Simulation summary

* Sb5Se5S2 in C2/m, (100) surface, 13.1 Å film: HSEsol calculated VBM–CBM gap 0.00 eV
* PaO2 in Fm-3m, (110) surface, 9.5 Å film: HISS calculated VBM–CBM gap 0.00 eV
* MoRh₂Al in P4/mmm, (110) facet, slab thickness = 7.9 Å: HSE06 calculated VBM–CBM gap 0.00 eV
* Ta₅Mn₄Fe in P4/mmm, (110) facet, slab thickness = 8.6 Å: PBEsol calculated VBM–CBM gap 0.00 eV
* V2MoSi2 in P4/mbm: HISS calculated VBM–CBM gap 0.00 eV
* HfSnGe2O8 in Imm2: r2SCAN calculated VBM–CBM gap 2.36 eV
* Ca₃SeC₃ in P6̄m2, (112̄0) facet, slab thickness = 6.1 Å: TASK calculated VBM–CBM gap 1.64 eV
* Zr₃In, (0001)-oriented film, ~10 Å thick, outermost In replaced by Sn: HISS calculated VBM–CBM gap 0.00 eV
* ZrIr₂Si in Cmcm: HSE06 calculated VBM–CBM gap 0.00 eV
* MgPb2SnSe4 in C2/m, (010) surface, 6.3 Å film: WC calculated VBM–CBM gap 0.00 eV
* Y₃Sc₂ in R3̄m, (112̄0) facet, slab thickness = 5.1 Å: HSE06 calculated VBM–CBM gap 0.00 eV
* Au2Ag8In in C2/m, (001) surface, 6.2 Å film: HSE06 calculated VBM–CBM gap 0.00 eV
* LaRhNiSnAs in P4/nmm, (100) facet, slab thickness = 8.6 Å: r2SCAN+rVV10 calculated VBM–CBM gap 0.00 eV
* MgIrGe in P4/nmm, (100) facet, slab thickness = 8.2 Å: HSE06 calculated VBM–CBM gap 0.00 eV
* CaInF₆, (001)-oriented film, ~13 Å thick: HSE06 calculated VBM–CBM gap 0.00 eV
* manganese tetraboride, (010)-oriented film, ~11 Å thick, outermost B replaced by Al: PBEsol calculated VBM–CBM gap 0.00 eV